Formula	Space group	Functional	Result
Ba2RuAgN	P4/mmm	r²SCAN+rVV10	average Bader volume per Ba atom 26.4 Å3; average Bader volume per Ru atom 26.4 Å3; average Bader volume per Ag atom 32.4 Å3; average Bader volume per N atom 13.1 Å3
Al3CrS6	R3, no. 146	DFT (r2SCAN)	shear modulus 51.7 GPa; Young modulus 127 GPa; Poisson ratio (ν) 0.23; ρ 3.06 g/cm3; bulk modulus under hydrostatic loading 78.5 GPa; elastic anisotropy index Aᵁ 0.27
MgWO4	C2/c	r²SCAN+rVV10	effective mass of electrons at an angle of 8° to the crystallographic a axis 1.4 m₀; effective mass of electrons at an angle of 8° to the normal of the ab plane 3.0 m₀; b-axis electron effective mass 3.0 m₀
CaNiAl4	Pmma, no. 51	DFT (r2SCAN)	average imaginary part of the interband relative permittivity (800–2500 nm) 23
KAgAmTe3	Cmcm, no. 63	r²SCAN+rVV10	Ag 4d contribution to N(E_F) in states per eV per Ag atom 0.15; Am 6d contribution to N(E_F) in states per eV per Am atom 0.11; Am 5f contribution to N(E_F) in states per eV per Am atom 1.04; Te 5s contribution to N(E_F) in states per eV per Te atom 0.006; Te 5p contribution to N(E_F) in states per eV per Te atom 0.55
La5ZnGa4	P4/mmm, no. 123	DFT (r2SCAN)	La–Ga nearest-neighbor distance 3.23 angstrom; La–Zn nearest-neighbor distance 3.27 angstrom
La2CuAu3Ge4	P-4m2	DFT (r2SCAN)	La 5d contribution to N(E_F) in states per eV per La atom 0.50; La 4f contribution to N(E_F) in states per eV per La atom 0.090; Cu 3d contribution to N(E_F) in states per eV per Cu atom 0.12; Au 5d contribution to N(E_F) in states per eV per Au atom 0.11; Ge 4s contribution to N(E_F) in states per eV per Ge atom 0.035; Ge 4p contribution to N(E_F) in states per eV per Ge atom 0.31
La3Ag2In	P4/mmm, no. 123	DFT (r2SCAN)	principal EFG component V_zz at the Ag site 0.90 ×10²¹ V/m²; η_Q(Ag) 0.00; principal EFG component V_zz at the In site -8.25 ×10²¹ V/m²; η_Q(In) 0.00; magnitude of the In quadrupole coupling constant 154 MHz; highest nuclear quadrupole resonance frequency of indium 25.7 MHz